Calculated properties

1. ruthenium aluminide in Pm-3m, freestanding 2.95 nm thick membrane with (110) surface orientation, made, 14 atomic layers, with 7.9 F atoms/nm² adsorbed in an ordered layer on the top face, 300 K, current along [001]: r²SCAN (remark: not checked against measurements; magnetic here, unlike the bulk, perhaps spuriously; functionals differ widely on its moments) width-normalised ballistic conductance for a chemical potential shift of -0.2 eV 47.4 G₀/nm, width-normalised ballistic conductance for a chemical potential shift of -0.1 eV 45.8 G₀/nm, width-normalised ballistic conductance for a chemical potential shift of +0.1 eV 40.5 G₀/nm, width-normalised ballistic conductance for a chemical potential shift of +0.2 eV 36.4 G₀/nm
2. ruthenium monosilicide in Pm-3m, freestanding 0.44 nm thick membrane with (100) surface orientation, made, 3 atomic layers, both faces Si-terminated, 300 K, current along [011]: PBEsol + non-self-consistent spin-orbit coupling on rescaled r²SCAN geometries (remark: not checked against measurements) width-normalised ballistic conductance for a chemical potential shift of -0.2 eV 4.41 G₀/nm, width-normalised ballistic conductance for a chemical potential shift of -0.1 eV 4.61 G₀/nm, width-normalised ballistic conductance for a chemical potential shift of +0.1 eV 5.43 G₀/nm, width-normalised ballistic conductance for a chemical potential shift of +0.2 eV 6.02 G₀/nm
3. Al3Sc in Pm-3m, free-standing 3.06 nm thick (100) film, 15 atomic layers, both faces Al-terminated, 300 K, current along [011]: r²SCAN (remark: not checked against measurements) width-normalised ballistic conductance for a chemical potential shift of -0.2 eV 21.1 G₀/nm, width-normalised ballistic conductance for a chemical potential shift of -0.1 eV 20.5 G₀/nm, width-normalised ballistic conductance for a chemical potential shift of +0.1 eV 19.6 G₀/nm, width-normalised ballistic conductance for a chemical potential shift of +0.2 eV 18.9 G₀/nm
4. rhodium in Fm-3m, freestanding 2.29 nm thick membrane with (110) surface orientation, made, 17 atomic layers, 300 K, current along [1-10]: PBEsol on rescaled r²SCAN geometries (remark: not checked against measurements; functionals differ widely on its moments) width-normalised ballistic conductance for a chemical potential shift of -0.2 eV 48.3 G₀/nm, width-normalised ballistic conductance for a chemical potential shift of -0.1 eV 50.0 G₀/nm, width-normalised ballistic conductance for a chemical potential shift of +0.1 eV 53.5 G₀/nm, width-normalised ballistic conductance for a chemical potential shift of +0.2 eV 54.0 G₀/nm
5. zirconium nitride in Fm-3m, freestanding 1.37 nm thick membrane with (100) surface orientation, made, 6 atomic layers, 300 K, current along [001]: PBEsol + non-self-consistent spin-orbit coupling on rescaled r²SCAN geometries (remark: not checked against measurements) width-normalised ballistic conductance for a chemical potential shift of -0.2 eV 15.2 G₀/nm, width-normalised ballistic conductance for a chemical potential shift of -0.1 eV 15.3 G₀/nm, width-normalised ballistic conductance for a chemical potential shift of +0.1 eV 15.3 G₀/nm, width-normalised ballistic conductance for a chemical potential shift of +0.2 eV 16.0 G₀/nm
6. nickel monoaluminide in Pm-3m, freestanding 0.72 nm thick membrane with (100) surface orientation, made, 5 atomic layers, both faces Al-terminated, with 6.1 H atoms/nm² adsorbed in an ordered layer on the top face, 300 K, current along [010]: r²SCAN (remark: not checked against measurements) width-normalised ballistic conductance for a chemical potential shift of -0.2 eV 7.17 G₀/nm, width-normalised ballistic conductance for a chemical potential shift of -0.1 eV 7.03 G₀/nm, width-normalised ballistic conductance for a chemical potential shift of +0.1 eV 7.87 G₀/nm, width-normalised ballistic conductance for a chemical potential shift of +0.2 eV 7.87 G₀/nm
7. cobalt monosilicide in P213, freestanding 0.88 nm thick membrane with (100) surface orientation, made, 16 atomic layers, both faces Co/Si-terminated and cut 0.87 Å above the next Co/Si layer, 300 K, current along the more conductive in-plane <100> axis: r²SCAN (remark: not checked against measurements; magnetic here, unlike the bulk, perhaps spuriously; functionals differ widely on its moments) width-normalised ballistic conductance for a chemical potential shift of -0.2 eV 2.99 G₀/nm, width-normalised ballistic conductance for a chemical potential shift of -0.1 eV 2.41 G₀/nm, width-normalised ballistic conductance for a chemical potential shift of +0.1 eV 2.30 G₀/nm, width-normalised ballistic conductance for a chemical potential shift of +0.2 eV 3.47 G₀/nm
8. molybdenum in Im-3m, freestanding 1.1 nm thick membrane with (100) surface orientation, made, 7 atomic layers, with 10.1 F atoms/nm² adsorbed in an ordered layer on the top face, 300 K, current along [001]: r²SCAN (remark: not checked against measurements; its moments are unsure; a lower magnetic state may have been missed) width-normalized ballistic conductance 13.3 G₀/nm, area-normalized ballistic conductance 0.931 ×10¹⁵ S/m², ballistic G/A as a fraction of the bulk value 0.756, bulk-normalized conductivity (CRTA, same τ as bulk) 0.452
9. rhodium aluminide in Pm-3m, freestanding 1.12 nm thick membrane with (111) surface orientation, made, 13 atomic layers, both faces Al-terminated, 300 K, current along [1-21]: PBEsol + non-self-consistent spin-orbit coupling on rescaled r²SCAN geometries (remark: not checked against measurements) width-normalised ballistic conductance for a chemical potential shift of -0.2 eV 8.51 G₀/nm, width-normalised ballistic conductance for a chemical potential shift of -0.1 eV 8.24 G₀/nm, width-normalised ballistic conductance for a chemical potential shift of +0.1 eV 7.72 G₀/nm, width-normalised ballistic conductance for a chemical potential shift of +0.2 eV 5.65 G₀/nm
10. tantalum phosphide in I41md, freestanding 0.66 nm thick membrane with (100) surface orientation, made, 4 atomic layers, 300 K, current along [001]: PBEsol + non-self-consistent spin-orbit coupling on rescaled r²SCAN geometries (remark: not checked against measurements) width-normalised ballistic conductance for a chemical potential shift of -0.2 eV 1.53 G₀/nm, width-normalised ballistic conductance for a chemical potential shift of -0.1 eV 1.25 G₀/nm, width-normalised ballistic conductance for a chemical potential shift of +0.1 eV 2.29 G₀/nm, width-normalised ballistic conductance for a chemical potential shift of +0.2 eV 2.68 G₀/nm
11. molybdenum phosphide in P-6m2, freestanding 1.11 nm thick membrane with (0001) surface orientation, made, 7 atomic layers, both faces P-terminated, 300 K, current along [1-100]: PBEsol on rescaled r²SCAN geometries (remark: not checked against measurements) width-normalised ballistic conductance for a chemical potential shift of -0.2 eV 8.50 G₀/nm, width-normalised ballistic conductance for a chemical potential shift of -0.1 eV 4.87 G₀/nm, width-normalised ballistic conductance for a chemical potential shift of +0.1 eV 6.25 G₀/nm, width-normalised ballistic conductance for a chemical potential shift of +0.2 eV 8.64 G₀/nm
12. copper dialuminide in I4/mcm, freestanding 0.5 nm thick membrane with (100) surface orientation, made, 5 atomic layers, both faces Al-terminated and cut 1.09 Å above the next Al layer, 300 K, current along [001]: r²SCAN (remark: not checked against measurements) width-normalized ballistic conductance 9.20 G₀/nm, area-normalized ballistic conductance 1.43 ×10¹⁵ S/m², ballistic G/A as a fraction of the bulk value 1.28, bulk-normalized conductivity (CRTA, same τ as bulk) 1.15
13. iridium in Fm-3m, freestanding 0.89 nm thick membrane with (111) surface orientation, made, 4 atomic layers, 300 K, current along [10-1]: PBEsol on rescaled r²SCAN geometries (remark: not checked against measurements) width-normalized ballistic conductance 19.0 G₀/nm, area-normalized ballistic conductance 1.67 ×10¹⁵ S/m², ballistic G/A as a fraction of the bulk value 0.815, bulk-normalized conductivity (CRTA, same τ as bulk) 0.647
14. osmium in P63/mmc, freestanding 1.19 nm thick membrane with (10-10) surface orientation, made, 10 atomic layers, both faces Os-terminated and cut 0.79 Å above the next layer, 300 K, current along [1-210]: PBEsol on rescaled r²SCAN geometries (remark: not checked against measurements; functionals differ widely on its moments) width-normalised ballistic conductance for a chemical potential shift of -0.2 eV 18.6 G₀/nm, width-normalised ballistic conductance for a chemical potential shift of -0.1 eV 20.1 G₀/nm, width-normalised ballistic conductance for a chemical potential shift of +0.1 eV 19.4 G₀/nm, width-normalised ballistic conductance for a chemical potential shift of +0.2 eV 19.9 G₀/nm
15. Ta in Im-3m, free-standing 0.67 nm thick (111) film, 7 atomic layers, 300 K, current along [1-21]: PBEsol on rescaled r²SCAN geometries (remark: not checked against measurements; functionals differ widely on its moments) width-normalised ballistic conductance for a chemical potential shift of -0.2 eV 6.52 G₀/nm, width-normalised ballistic conductance for a chemical potential shift of -0.1 eV 6.71 G₀/nm, width-normalised ballistic conductance for a chemical potential shift of +0.1 eV 6.05 G₀/nm, width-normalised ballistic conductance for a chemical potential shift of +0.2 eV 4.85 G₀/nm
16. Ag in Fm-3m, free-standing 1.9 nm thick (111) film, 8 atomic layers, 300 K, current along [1-21]: PBEsol + non-self-consistent spin-orbit coupling on rescaled r²SCAN geometries (remark: not checked against measurements) width-normalised ballistic conductance for a chemical potential shift of -0.2 eV 20.1 G₀/nm, width-normalised ballistic conductance for a chemical potential shift of -0.1 eV 20.5 G₀/nm, width-normalised ballistic conductance for a chemical potential shift of +0.1 eV 21.1 G₀/nm, width-normalised ballistic conductance for a chemical potential shift of +0.2 eV 21.2 G₀/nm